Calculated properties

- C$_9$H$_5$N [P$\bar{1}$], -1.5% (001) biaxial strain: PET-OMAD-S+D3(BJ) (machine-learned potential) strain energy 0.347 meV per atom, mean in-plane normal stress in the tension-positive convention -0.314 GPa
- hafnium palladium silicide (Hf$_2$PdSi$_2$) [P4/mbm]: PBEsol+DMFT theoretical E$_{gap}$ 0.00 eV
- rubidium palladium hydride (Rb$_2$PdH$_6$) [Fm$\bar{3}$m], -1% (001) biaxial strain: HSE06 density 3.017 g cm⁻³, mean NN distance 1.941 Å, min. Pd–1NN distance 1.624 Å, d$_{max}$ from Pd to its first coordination shell 1.624 Å, strain component in the direction normal to (001) 0.788 %
- intermetallic BaCaLi$_2$Bi$_4$ [Imma]: PET-OMAD-S (machine-learned potential) ΔH$_f$ -0.58 eV per atom